Computed values

The recoil ejection of Mg from the surface of MgO(100) slab, bare before O was replaced by 2 F at 5.7 per nm² (single MD trajectory, 13.44 eV outward normal recoil of Mg (1 Mg-O, 4 Mg-F surface bonds, depth 0.16 Å below the top atom), cell area 1.41 nm², 0 K) was studied in r2SCAN molecular dynamics, where its kinetic energy of Mg along the surface normal at t = 53.37 fs equals 1.87 eV, its kinetic energy of Mg along the surface normal at t = 68.48 fs equals 1.32 eV and its kinetic energy of Mg along the surface normal at t = 82.92 fs equals 1.08 eV.